An O atom (bonded to 4 In; 3.09 Å from the defect) at interstitial H (charge +1; as a hydroxyl; nearest metals In at 2.6 Å, In at 2.7 Å, In at 2.9 Å, In at 3.0 Å and In at 3.2 Å) in amorphous In-Zn mixed oxide with a molar In-to-Zn ratio of 5:1 was studied in LAK on r2SCAN geometries (remark: such values missed their lab check; a learned potential made the glass), where its NQCC C_Q for ¹⁷O equals 2.16 MHz. A Zn atom (bonded to 4 O; 2.40 Å from the defect) at interstitial H (charge -1; as a hydroxyl; nearest metals Ga at 2.3 Å, Zn at 2.4 Å, Zn at 2.7 Å, Zn at 2.8 Å and In at 3.0 Å) in non-crystalline In–Ga–Zn oxide with [In]:[Ga]:[Zn] = 1:3:6 was studied in LAK on r2SCAN geometries (remark: such values missed their lab check; a learned potential made the glass; metals trap two of the electrons, and in HSE06 such forms are almost never as stable as charge +1), where its C_Q(⁶⁷Zn) equals -29.4 MHz. The reaction Hf(CH3CN)2* + 4 Cl* → Hf vacancy + HfCl4(CH3CN)2(g) at a top Hf atom (originally bonded to 4 O and 3 Cl) on chlorinated monoclinic HfO2(-111), with 9.2 Cl per nm² (1.31 nm² cell) was studied in r2SCAN+rVV10 (remark: not checked against measurements; a state may be metastable; includes the strain of a crowded layer; may include a rearrangement of the surface), where its energy to desorb the etch product equals 1.95 eV. Within HSE06, sodium- and yttrium-codoped wurtzite ZnO, with 4.17% and 4.17% of cation sites occupied, respectively (fully relaxed, single Zn₄₄Na₂Y₂O₄₈ SQS) (remark: the same calculation in r2SCAN+rVV10 missed its lab check) is found to have an electronic dielectric constant in the basal plane of 3.66 and a high-frequency dielectric constant parallel to the c axis of 3.71. A Si atom (bonded to 2 O at 1.64 to 1.92 Å and 2 Si at 2.35 to 2.38 Å; 4.1 Å from the defect's centre; 0.9 Å into the Si from the interface) at a Si vacancy (charge 0; 0.6 Å into the Si from the interface) in a stack of SiO2 on Si(001) (model 3) was studied in PBEsol ΔSCF on HSE06 geometries (remark: atoms' shifts narrowly missed their lab check; one small model of the interface; includes a wider rearrangement of the stack; atoms move off their sites; the frozen core made Si's shifts 12% too large in test molecules), where its binding-energy shift of the Si 2p photoemission line from its mean position in the defect-free Si interior equals 1.96 eV, its initial-state (IS) core-level shift ΔEIS of Si 2p, with the mean binding energy inside the defect-free silicon taken as zero equals 1.53 eV and its total minus initial-state Si 2p binding energy shift, both relative to the interior average of the defect-free Si equals 0.43 eV. The 13 O atoms (those within 4 Å of the defect) at an O vacancy holding one H (charge +1; as H on metal; the missing O was bonded to 4 In; nearest metals In at 2.1 Å, In at 2.3 Å, In at 2.3 Å, In at 2.5 Å and Ga at 3.5 Å) in non-crystalline In–Ga–Zn oxide with [In]:[Ga]:[Zn] = 3:1:2 was studied in r2SCAN (remark: not checked against measurements; a learned potential made the glass; without the cell's charged background, about 0.2 eV higher per unit of positive charge), where its mean O 1s binding energy shift in the initial-state approximation, relative to the same atoms without the defect equals 0.18 eV. An inhibitor layer of butylamine (bound by BuNH2 + OH* → C4H10N* + H2O) on amorphous Al₂O₃ film surface with an areal OH density of 7.2/nm² (surface cell area 1.11 nm², 0.9 molecules nm⁻²) was studied in r2SCAN+rVV10 (remark: one patch of a glass that a learned potential made; some protons have moved; the slab has a lower form), where its average length of the N–Al bonds anchoring the molecules to the surface equals 2.11 Å, its average Bader charge on each molecule's largest adsorbed fragment equals 0.02 e and its inhibitor-induced change in the dipole moment of the cell, relative to the uninhibited surface, positive if its positive end points away from the surface equals 0.31 e Å. Within transition-state theory on optB88-vdW//r2SCAN+rVV10, the reaction [C2H3O2]* + Mo(C6H6)2 → [C2H3O2]Mo(C6H6)* + C6H6 at a full inhibitor layer of acetic acid (bound by AcOH + OH* → C2H3O2* + H2O; 3.4 per nm²), less one molecule per cell, on amorphous SiO₂ film surface with an areal OH density of 4.1/nm² (supercell area 1.45 nm², p_gas = 10 Pa) (remark: not checked against measurements; from a constrained structure, not a true saddle; one patch of a glass that a learned potential made; the slab has a lower form; with estimated vibrations) is found to have an Arrhenius activation energy of the reaction from the adsorbed state at 250 °C of 1.52 eV and a lg(k/s⁻¹) for the reaction starting from the adsorbed state, 250 °C of -2.6. Within LAK on r2SCAN geometries, Al-substituted Si₃Ge (P-4m2, 2.08% of Ge atoms replaced, dopant density 2.5×10²⁰ cm⁻³) (ordered alloy, neutral dopants in a periodic supercell, undoped r2SCAN lattice parameters, without SOC) (remark: not checked against measurements) is found to have a host-core-aligned shift of the valence band maximum (VBM) with doping of 0.060 eV, an unfolded weight at the valence band edge Ev of 91 %, an aluminum character of the valence band edge of 1.9 %, an EC(doped) − EC(undoped) with the host cores aligned of 0.026 eV, a retained spectral weight at the conduction band minimum (CBM) of 99 % and a CBM weight on Al of 0.4 %. the gas-phase ion-pair formation e⁻ + Zr(NMe2)(OH)3 → Zr(OH)3⁺ + NMe2⁻ + e⁻ was studied in r2SCAN-D4//ωB97X-D3(BJ) (remark: not checked against measurements), where its thermodynamic threshold (T = 0 K) equals 9.39 eV. epsilon-Ti₂N [P4₂/mnm] (orientation-averaged, single crystal, diffuse surface scattering (p = 0)) was studied in PBEsol + a Boltzmann size-effect model (remark: not checked against measurements; its bulk resistivity comes from a calculation that missed its lab check), where its thin-film resistivity at 295 K and 5 nm thickness equals 40.1 μΩ cm, its thin-film resistivity at 295 K and 10 nm thickness equals 32.2 μΩ cm, its thin-film resistivity at 295 K and 20 nm thickness equals 28.2 μΩ cm and its thin-film resistivity at 295 K and 50 nm thickness equals 26.0 μΩ cm. Substitutional S (S_Nb) in cubic Nb [Im3̄m] was studied in RPBE + defect scattering theory, where its Δρ0/c in the dilute limit equals 6.88 μΩ cm per at.%. Within RPBE ΔSCF on r2SCAN+rVV10 geometries, an N atom (bonded to H and 2 C, and to Ir of the surface) of intact adsorbed HNMe2 on Ir(111) slab with a p(2×2) array of O adatoms in threefold fcc positions (¼ monolayer) (at a coverage of 0.98/nm²) (remark: its lab check passed, but had no case like this) is found to have a BE(N 1s) relative to the Fermi edge with single-line experimental calibration of 399.90 eV. gaseous Ni(MeCp)⁻ (triplet, anion of: (methylcyclopentadienyl)nickel) was studied in ωB97X-D3(BJ) (remark: a ground state's spin is unsure), where its shortest central atom–ligand distance d(Ni–C) equals 2.262 Å and its longest centre–ligand distance r_max(Ni–C) equals 2.289 Å. Mg-substituted wurtzite ZnO (33.3% cation-site substitution) ((0001) layer under equibiaxial strain of 0%, one Zn₃₂Mg₁₆O₄₈ special quasi-random cell, domain-wall-free polarity inversion through the h-BN-like layered structure) was studied in LDA, where its half of the polarisation reversal 2P_s along the c-axis equals 84.8 μC cm⁻². Within DD-RSH-CAM, substitutional Mn on the Zr site (Mn_Zr) in polar orthorhombic ZrO₂ (remark: this charge state isn't settled) is found to have a d_min(Mn–O), q = +3 of 1.84 Å, a magnitude of the Mn displacement from its lattice site for defect charge +3 of 0.52 Å, a d_min(Mn–O), q = +1 of 1.87 Å, a magnitude of the Mn displacement from its lattice site for defect charge +1 of 0.43 Å, a d_min(Mn–O), q = 0 of 1.86 Å and a magnitude of the Mn displacement from its lattice site for defect charge 0 of 0.32 Å. the reaction SiHI3* → SiHI2* + I* on Si-terminated NbSi2(10-12) was studied in harmonic transition-state theory on rev-vdW-DF2 (remark: this method missed its lab check on barriers; an adsorbate has partly split; the barrier may be too low, as DFT didn't follow the whole path), where its log10 kf(200 °C) in s⁻¹ equals 12.0, its log10 kf(300 °C) in s⁻¹ equals 12.1 and its log10 kf(400 °C) in s⁻¹ equals 12.1. Within harmonic transition-state theory on r2SCAN+rVV10//rev-vdW-DF2, the reaction RuO3(OH)* + H* → RuO3* + H2O* on Ru(0001) (remark: the same calculation in rev-vdW-DF2 missed its lab check on barriers; a lower path, on which other bonds change too, may exist) is found to have a log10(kf/s⁻¹) at 200 °C, per site at unit coverages of -4.0, a log10(kf/s⁻¹) at 300 °C, per site at unit coverages of -0.7, a log10(kf/s⁻¹) at 400 °C, per site at unit coverages of 1.6 and a lg(k_rev/s⁻¹) at 300 °C, site-normalised, unit coverages of 0.6. formation of a rearranged BH(AsH₃)⁺ ion via e⁻ + BH₂(AsH₃) → BH(AsH₃)⁺ + H + 2e⁻ in the gas phase was studied in CCSD(T)//ωB97X-D3(BJ) (remark: not checked against measurements; the neutral has a lower form), where its thermodynamic threshold (T = 0 K) equals 10.59 eV. Within harmonic transition-state theory on RPBE//rev-vdW-DF2, H₂O* dissociation into OH* and H* on Al-terminated RuAl(100) with 20.5 preadsorbed O atoms per nm² (slab area 1.07 × 10⁻¹⁴ cm² per cell) (remark: the surface itself rearranges; the layer has a lower arrangement that the search missed; the barrier may be too high, as the path starts above the reactants' lowest state; the layer rearranges into a higher form than its reference, and a lower one may exist; may include a further rebuilding of the surface) is found to have a log10 kf(200 °C) in s⁻¹ of -8.6, a log10 kf(300 °C) in s⁻¹ of -4.8 and a log10 kf(400 °C) in s⁻¹ of -2.0. Within PBE0-D3(BJ)//ωB97X-D3(BJ), the dipolar dissociation (DD) channel e⁻ + RhClBr₂ → Cl⁻ + [RhBr₂]⁺ + e⁻ (gas phase) (remark: not checked against measurements; a ground state's spin is unsure) is found to have a thermodynamic threshold (T = 0 K) of 8.16 eV. the Cs + Pb system (two neutral atoms in free space) (head-on approach along the lowest potential curve found, at the stated c.m. energy) was studied in scalar-relativistic CCSD(T) (remark: not checked against measurements; lacks spin-orbit coupling, which matters here), where its distance of closest approach at 1 eV equals 2.601 Å, its distance of closest approach at 3 eV equals 2.350 Å, its distance of closest approach at 10 eV equals 2.019 Å, its distance of closest approach at 30 eV equals 1.694 Å and its distance of closest approach at 100 eV equals 1.347 Å. Within r2SCAN+rVV10 with PBEsol's Born charges and ε∞, perovskite SrTiO₃ with 1 Ga and 1 Nb both substituting for Ti per 8 formula units (most stable configuration found, fully relaxed, P1 symmetry, pseudocubic a ≤ b ≤ c, clamped single-domain values at 0 K) (remark: this method missed its lab check; a very soft mode makes the permittivity uncertain along one axis; functionals disagree over twofold along one direction; the cell is polar, so this may be a frozen ferroelectric's response; omits the quantum motion that keeps real SrTiO3 non-polar) is found to have an orientationally averaged static dielectric constant of 421, a zero-frequency relative permittivity along a of 118, a static εr along b of 120 and a static εr along c of 1020. the dissociation of adsorbed SiBr₂N(CH₃)₂ into adsorbed N(CH₃)₂ and SiBr₂ on the Si-terminated (112) surface of tetragonal WSi₂ was studied in r2SCAN+rVV10//rev-vdW-DF2 (remark: not checked against measurements), where its reaction energy with each species adsorbed separately equals 0.12 eV.